Calculated properties

Crystal & Case & Theory & Remark & Result \\
\hline
bare monoclinic HfO2(-111) & Co atom (in C11H10Co2O5; bonded to 5 C and Co) of the adsorbed product of the step CCTBA → CO* + C11H10Co2O5* (CCTBA dissociates at its Co-C bond), coverage 0.76 per nm² & PBEsol ΔSCF on r2SCAN+rVV10 geometries & its lab check passed, but had no case like this; its calibration, in a metal, may not carry over; the product may have lower forms; less sure for a transition metal in a compound & Co 2p3/2 core-level binding energy (CLBE, from the surface's pre-adsorption vacuum level, aligned to one measured peak) 786.16 eV \\
alpha-quartz silicon dioxide & complex formed by a substitutional F impurity at the O site and a substitutional Sn impurity at the Si site, spin magnetic moments of 1 and 0 μB in charge states 0 and -1, respectively, metastable in charge state 0 & r2SCAN + one-dimensional multiphonon theory with HSE06 coupling & it has rearranged away from the named sites; one vibration describes it poorly; such values missed their lab check badly, and real capture can be far faster & direct MPE electron capture cross section at room temperature (initial charge 0) 9.5e-20 cm² \\